At the DD-r²SCAN level, selenium on a lattice site paired with gallium on a lattice site in Si-I (most stable configuration of each charge state) shows a relaxation volume (charge 0) of 7.0 Å³, a slope of the formation energy with tensile biaxial strain in the (001) plane (charge 0) of -55 meV/%, a slope of the formation energy with tensile strain under uniaxial stress along [110] (charge 0, minimum over orientations) of -40 meV/% and a slope of the formation energy with tensile strain under uniaxial stress along [110] (charge 0, maximum over orientations) of -12 meV/%. At the r2SCAN level, substitutional sulfur on the oxygen site paired with substitutional nitrogen on the oxygen site in monoclinic HfO2 (most stable configuration of each charge state) (remark: not checked against measurements) shows a relaxation volume (charge +1, Fermi level at the valence band top) of 6.8 Å³, a relaxation volume (charge +1, Fermi level at the conduction band bottom) of 7.6 Å³, a slope of the formation energy with tensile biaxial strain in the (001) plane (charge +1, Fermi level at the valence band top) of -243 meV/% and a slope of the formation energy with tensile strain under uniaxial stress along [100] (charge +1, Fermi level at the valence band top) of -34 meV/%. At the r2SCAN level, niobium on a lattice site in diamond-cubic Ge (most stable configuration of each charge state) shows a relaxation volume (charge 0) of 9.9 Å³, a slope of the formation energy with tensile biaxial strain in the (001) plane (charge 0, minimum over orientations) of -70 meV/%, a slope of the formation energy with tensile biaxial strain in the (001) plane (charge 0, maximum over orientations) of -33 meV/%, a slope of the formation energy with tensile strain under uniaxial stress along [110] (charge 0, minimum over orientations) of -34 meV/% and a slope of the formation energy with tensile strain under uniaxial stress along [110] (charge 0, maximum over orientations) of -16 meV/%.